Task: estimate the r2SCAN+rVV10 result for hexagonal Co (0001)/trigonal Mg3Sb2 (01-11), lattice match 2 (remark: this method failed a lab check: work of separation).
Answer: ideal work of separation (W_sep) 1.74 J/m2

Q: What does r2SCAN+rVV10 with HSE06 band edges give for tetragonal Cu2ZnGeSe4 (101)/tetragonal CuGaSe2 (101)?
A: The E_v(film) - E_v(substrate) is 0.313 eV and the E_c(film) - E_c(substrate) is -0.255 eV.

Q: What does r2SCAN+rVV10 give for Fm-3m Pt(111) on P63/mmc Co(0001), fit 3?
A: The ideal work of separation (W_sep) is 4.58 J/m2, the minimum distance across the interface d_min is 2.42 angstrom and the work function difference (film minus the substrate) is 0.759 eV.

Task: estimate the r2SCAN+rVV10 with HSE06 band edges result for an InOBr/WSe2 van der Waals heterostructure.
Answer: E_c(top layer) - E_c(bottom layer) -0.750 eV

Q: What does r2SCAN+rVV10 give for cubic BaNbO3 (100)/cubic InP (100), lattice match 2?
A: The minimum distance across the interface d_min is 2.27 angstrom and the interfacial dipole shift is -1.35 eV.

Task: estimate the r2SCAN with HSE06 band edges result for an AlZr gate on a-ZrO2 (remark: a learned potential made the glass; doubtful).
Answer: p-SBH 4.16 eV

Task: estimate the r2SCAN+rVV10 with HSE06 band edges result for orthorhombic MgSiN2 (010)/cubic Rb2S (111).
Answer: E_v(film) - E_v(substrate) -0.524 eV and E_c(film) - E_c(substrate) 2.10 eV

Task: estimate the r2SCAN+rVV10 with HSE06 band edges result for tetragonal Ba2TiSi2O8 (100)/orthorhombic AlInN2 (100) [wurtzite (11-20)].
Answer: E_v(film) - E_v(substrate) -2.72 eV and E_c(film) - E_c(substrate) 0.622 eV

Task: estimate the r2SCAN meta-GGA result for EuAu4Si2 [#65].
Answer: formation energy -0.46 eV/atom

Task: estimate the r2SCAN+rVV10 result for cubic AuZn (110)/tetragonal La2O2Te (103) (remark: this method failed a lab check: work of separation).
Answer: ideal work of separation (W_sep) 1.08 J/m2

Task: estimate the r2SCAN+rVV10 result for Pm-3m FeCo(110) on P-62m TaN(10-10).
Answer: ideal work of separation (W_sep) 3.91 J/m2 and minimum distance across the interface d_min 2.02 angstrom

Q: What does r2SCAN+rVV10 with HSE06 band edges give for R-3m RbYS2(10-14) on P-4m2 AlInAs2(100) [zincblende (110)]?
A: The E_v(film) - E_v(substrate) is -1.45 eV and the E_c(film) - E_c(substrate) is 0.368 eV.

Task: estimate the r2SCAN+rVV10 with HSE06 band edges result for cubic Si (111)/rhombohedral RhF3 (0001).
Answer: E_v(film) - E_v(substrate) 1.98 eV and E_c(film) - E_c(substrate) -0.107 eV

Q: What does r2SCAN+rVV10 with HSE06 band edges give for a BN/GeH van der Waals heterostructure (remark: this method failed a lab check: barrier for holes)?
A: The E_v(bottom layer) - E_v(top layer) is 1.57 eV.

Q: What does r2SCAN+rVV10 with HSE06 band edges give for an YOBr/SbI3 van der Waals heterostructure?
A: The E_c(top layer) - E_c(bottom layer) is 1.88 eV.

Task: estimate the r2SCAN+rVV10 result for tetragonal BPO4 (100)/tetragonal CuInS2 (110).
Answer: ideal work of separation (W_sep) 0.219 J/m2, minimum distance across the interface d_min 2.56 angstrom and interfacial dipole shift -0.751 eV

Task: estimate the r2SCAN+rVV10 result for P63/mmc Ru(10-11) on P63/mmc Os(10-11), fit 3.
Answer: ideal work of separation (W_sep) 7.75 J/m2, minimum distance across the interface d_min 2.64 angstrom and work function difference (film minus the substrate) -0.362 eV

Task: estimate the HSE06 with spin–orbit coupling result for the interface of Mg0.25Zn0.75O with Mg0.375Zn0.625O on a (0001) GaN substrate (remark: this method failed a lab check: barrier for holes).
Answer: E_v(first layer) - E_v(second layer) 0.126 eV

Q: What does HSE06 with spin–orbit coupling give for the interface of GaAs with Ge on a (110) Ge substrate (remark: this method failed a lab check: barrier for electrons)?
A: The E_c(second layer) - E_c(first layer) is -0.00792 eV.
Measurements on the interface of Ge with GaAs find a conduction band offset of 0.27 eV (GaAs's edge is the higher).

Task: estimate the r2SCAN+rVV10 with HSE06 band edges result for F-43m AlP(110) on Fm-3m UN2(110).
Answer: E_v(film) - E_v(substrate) 0.766 eV and E_c(film) - E_c(substrate) 1.69 eV

Task: estimate the r2SCAN+rVV10 result for hexagonal LiPd (0001)/trigonal GaPO4 (10-10), lattice match 3.
Answer: minimum distance across the interface d_min 1.83 angstrom and interfacial dipole shift -0.361 eV

Q: What does r2SCAN+rVV10 give for cubic NdTe (100)/TiSi2 (010) [Cmcm]?
A: The minimum distance across the interface d_min is 2.87 angstrom.

Task: estimate the r2SCAN+rVV10 with HSE06 band edges result for a PbBi2Te4/ZrSe2 van der Waals heterostructure.
Answer: E_c(top layer) - E_c(bottom layer) -0.136 eV

Q: What does r2SCAN+rVV10 give for I41/amd Sn(110) on I4/mcm Zr2Si(101)?
A: The ideal work of separation (W_sep) is 2.72 J/m2, the minimum distance across the interface d_min is 2.68 angstrom and the work function difference (film minus the substrate) is 0.972 eV.